Calculations on the reaction ScCp2Cl(g) + 5/2 Si2Cl6(g) → ScSi(s) + 4 SiCl4(g) + 5 C2H2(g) with ωB97M-V with measured sublimation enthalpies and rev-vdW-DF2's formation energy of the solid (remark: this method missed its lab check) yield a reaction enthalpy at 298 K of 10.86 eV.

Calculations on the reaction WF6(g) + 3/2 N2H4(g) → W(s) + 3/2 N2(g) + 6 HF(g) with ωB97M-V with measured sublimation enthalpies (remark: this method missed its lab check) yield a reaction enthalpy at 298 K of 0.65 eV.

With ωB97M(2) with measured sublimation enthalpies, we obtain for the reaction Rh(acac)(cod)(g) → Rh(s) + 11/2 C2H2(g) + 2 CO(g) + 4 H2(g) (acac: acetylacetonate, cod: 1,5-cyclooctadiene) (remark: the same calculation in ωB97M-V missed its lab check) a reaction enthalpy at 298 K of 14.22 eV.

With ωB97M-V with measured sublimation enthalpies and rev-vdW-DF2's formation energy of the solid, we obtain for the reaction Cu(hfac)(cod)(g) + 3 Al(CH3)3(g) → CuAl2(s) + Al(hfac)(CH3)2(g) + cod(g) + 7/3 CH3CCH(g) + 35/6 H2(g) (cod: 1,5-cyclooctadiene, hfac: hexafluoroacetylacetonate) (remark: this method missed its lab check) a reaction enthalpy at 298 K of 3.93 eV.

Calculations on the reaction TiCpCl3(g) + 7/6 Si3H8(g) → TiSi2(s) + 3/2 SiCl2(g) + 5/2 C2H2(g) + 14/3 H2(g) with ωB97M-V with measured sublimation enthalpies and rev-vdW-DF2's formation energy of the solid (remark: this method missed its lab check) yield a reaction enthalpy at 298 K of 6.12 eV.

Calculations on the reaction Zn(C2H5)2(g) + 1/4 [CuCl]4(g) → Cu(s) + Zn(C2H5)Cl(g) + 1/2 C2H4(g) + 1/2 C2H6(g) with ωB97M-V with measured sublimation enthalpies (remark: this method missed its lab check) yield a reaction enthalpy at 298 K of -0.98 eV.

Calculations on the reaction MoO2Br2(g) + 3 SiCl4(g) + 8 H2(g) → MoSi2(s) + SiBr2(g) + 12 HCl(g) + 2 H2O(g) with ωB97M-V with measured sublimation enthalpies and rev-vdW-DF2's formation energy of the solid (remark: this method missed its lab check) yield a reaction enthalpy at 298 K of 6.69 eV.

Calculations on the reaction 5 MoI$_4$(g) + 3 SiHCl$_3$(g) + 3 H$_2$(g) -> Mo$_5$Si$_3$(s) + 10 I2(g) + 9 HCl(g), per formula unit of Mo$_5$Si$_3$ with ωB97M(2) with measured sublimation enthalpies and rev-vdW-DF2's formation energy of the solid (remark: the same calculation in ωB97M-V missed its lab check) yield a reaction enthalpy at 298 K of 7.29 eV.

Calculations on the reaction Ni(tmeda)Cl2(g) + 2 Zn(C2H5)2(g) → Ni(s) + 2 Zn(C2H5)Cl(g) + 3/2 C2H4(g) + 1/2 C2H6(g) + 2 C2H2(g) + 2 HCN(g) + 11/2 H2(g) (tmeda: tetramethylethylenediamine) with ωB97M(2) with measured sublimation enthalpies (remark: the same calculation in ωB97M-V missed its lab check) yield a reaction enthalpy at 298 K of 8.24 eV.

Calculations on the reaction Ir(EtCp)(chd)(g) + 7 NH3(g) → Ir(s) + C6H6(g) + 7 HCN(g) + 25/2 H2(g) (chd: 1,3-cyclohexadiene) with CCSD(T) with measured sublimation enthalpies yield a reaction enthalpy at 298 K of 11.92 eV.

With CCSD(T) with measured sublimation enthalpies, we obtain for the reaction Mo(C6H6)2(g) → Mo(s) + C6H6(g) + 3 C2H2(g) a reaction enthalpy at 298 K of 4.62 eV.

Calculations on the reaction 3 Rh(acac)3(g) + 4/3 Si3H8(g) → Rh3Si4(s) + 9 CH3CCH(g) + 9 CH2CO(g) + 5/6 H2(g) + 9 H2O(g) (acac: acetylacetonate) with ωB97M-V with measured sublimation enthalpies and rev-vdW-DF2's formation energy of the solid (remark: this method missed its lab check) yield a reaction enthalpy at 298 K of 17.36 eV.

With ωB97M-V with measured sublimation enthalpies, we obtain for the reaction Ru(acac)2(CO)2(g) + 10/3 O3(g) → Ru(s) + 4 CO2(g) + 8 CO(g) + 7 H2(g) (acac: acetylacetonate) (remark: this method missed its lab check) a reaction enthalpy at 298 K of -19.92 eV.

With CCSD(T) with measured sublimation enthalpies, we obtain for the reaction Pt(MeCp)(CH3)3(g) + CH3CH2OH(g) → Pt(s) + cyclo[C(CH2)CHCHCHCH](g) + CH3CHO(g) + 3 CH4(g) a reaction enthalpy at 298 K of -1.30 eV.

Calculations on the reaction Co(tmeda)Cl2(g) + 4/7 N2O(g) → Co(s) + 6/7 tmeda(g) + 2/7 HCN(g) + 4/7 CO(g) + 4/7 N2(g) + 2 HCl(g) (tmeda: tetramethylethylenediamine) with ωB97M-V with measured sublimation enthalpies (remark: this method missed its lab check) yield a reaction enthalpy at 298 K of 0.63 eV.

With ωB97M(2) with measured sublimation enthalpies and rev-vdW-DF2's formation energy of the solid, we obtain for the reaction TiCpCl3(g) + SiCl4(g) + 4 H2(g) → TiSi(s) + CpH(g) + 7 HCl(g) (remark: the same calculation in ωB97M-V missed its lab check) a reaction enthalpy at 298 K of 5.88 eV.

With ωB97M-V with measured sublimation enthalpies and rev-vdW-DF2's formation energy of the solid, we obtain for the reaction Co(CH2CHCH2)(CO)3(g) + 2 SiH3N(CH3)2(g) → CoSi2(s) + CH3CHCH2(g) + 2 CH3NCH2(g) + 3 CO(g) + 7/2 H2(g) (remark: this method missed its lab check) a reaction enthalpy at 298 K of 0.70 eV.